HgAl4O7 (C2/c) | r2SCAN | electron effective mass for density of states calculations 0.49 m_e | effective DOS N_c (T = 300 K) 8.6e+18 cm^-3 | splitting between the lowest and second-lowest conduction bands 1.48 eV | effective mass (holes) 2.3 m_e | density of states effective mass of holes 8.6 m_e | effective valence band density of states (300 K) 6.3e+20 cm^-3
FeNiRh₂Pt (P2₁/m) | r2SCAN | plasma frequency 2.89 eV | RMS Fermi velocity 2.48 ×10⁵ m/s | interconnect figure of merit ρλ 16.3 ×10⁻¹⁶ Ω m² | lowest plasma frequency ω_p 2.38 eV | ω_p,max 3.45 eV | ρ_0λ along the best axis 12.3 ×10⁻¹⁶ Ω m²
Fr₄Np₃Si₄O₁₇ (C2/m) | r2SCAN+U | mean atoms-in-molecules (AIM) charge on Fr 0.90 e | mean atoms-in-molecules (AIM) charge on Np 2.76 e | mean atoms-in-molecules (AIM) charge on Si 3.31 e | mean atoms-in-molecules (AIM) charge on O -1.48 e
Sr₂MgGa (Fm-3m) | r2SCAN | bulk modulus B_0 26 GPa
BaCa₂ZnF₈ (P-1) | r2SCAN | electron effective mass for density of states calculations 0.60 m_e | effective DOS N_c (T = 300 K) 1.2e+19 cm^-3 | splitting between the lowest and second-lowest conduction bands 1.49 eV | effective mass (holes) 6.6 m_e | density of states effective mass of holes 7.8 m_e | effective valence band density of states (300 K) 5.5e+20 cm^-3
TlSr₂PuBr₈ (P2/m) | r2SCAN+rVV10 | valence-band separation E_v1 − E_v2 within the VBM spin channel 0.13 eV | energy spacing ΔE between the α- and β-spin valence-band tops 0.65 eV
Sc₉HfIn₂ (P4/mmm) | r2SCAN | N(E_F) with SOC 0.77 per eV per atom
Sr₂ScS₃ (P-3m1) | r2SCAN | DOS at E_F 0.32 per eV per atom
Y₃Zn₉Si₂ (Immm) | r2SCAN | absorptive part of the interband relative permittivity at 3 eV 17 | absorptive part of the interband relative permittivity at 5 eV 7.9
Sr₆PoSe₅ (C2/m) | r2SCAN+rVV10 | 6p-projected electron count per Po site in the occupied bands 5.5 | centre of gravity of the occupied Po 6p states with respect to the top of the valence band -0.88 eV | 4p-projected electron count per Se site in the occupied bands 5.5 | centre of gravity of the occupied Se 4p states with respect to the top of the valence band -1.48 eV
RhSn (P6₃/mmc) | r2SCAN | elastic stiffness C11 178 GPa | elastic stiffness C12 140 GPa | elastic stiffness C13 111 GPa | elastic stiffness C33 252 GPa | elastic stiffness C44 97.7 GPa
BiCu2Se3 (Cc) | r2SCAN+rVV10 | 6s-projected electron count per Bi site in the occupied bands 1.9 | occupied Bi 6s band centre relative to E_F -10.86 eV | 6p-projected electron count per Bi site in the occupied bands 2.4 | 3d-projected electron count per Cu site in the occupied bands 9.7 | occupied Cu 3d band centre relative to E_F -2.38 eV | 4p-projected electron count per Se site in the occupied bands 4.7
Zr₅ZnAl₄ (P4/mmm) | r2SCAN | absorptive part of the interband relative permittivity at 0.5 eV 50 | absorptive part of the interband relative permittivity at 0.75 eV 33 | absorptive part of the interband relative permittivity at 1 eV 27 | absorptive part of the interband relative permittivity at 1.25 eV 21 | absorptive part of the interband relative permittivity at 1.5 eV 17 | absorptive part of the interband relative permittivity at 2 eV 16
Li2LaInO4 (I-42m) | r2SCAN | splitting of the top two valence bands 0.00 eV
LiSr3FeO6 (R-3c) | r2SCAN+U | valence-band separation E_v1 − E_v2 within the VBM spin channel 0.00 eV
Ca₂FeH₆ (Fm-3m) | r2SCAN shifted to the HSE06 gap | long-wavelength refractive index 1.96 | optical dielectric constant 3.85 | refractive index n (λ = 589 nm) 2.01 | constringence 33 | E_onset (direct absorption, α = 1/μm) 4.40 eV | calculated offset of the absorption onset above the band gap 0.48 eV